First-principles data

| Formula | System | Method | Remark | Result |
|---|---|---|---|---|
| interstitial H in amorphous Ga-Zn oxide (Ga:Zn = 2:1) | mean over 3 sites with 2 Zn around the site | HSE06 | a learned potential made the glass; not checked against measurements | minimum barrier for a single hop converting M–H to hydroxyl, q = -1 1.75 eV |
| surface reaction AlF2_ads → AlF_ads + F_ads on single-crystal Mo(321) | - | RPBE//rev-vdW-DF2 | this method puts whole depositions too far uphill | reaction energy at infinite separation of the adsorbed species -0.36 eV |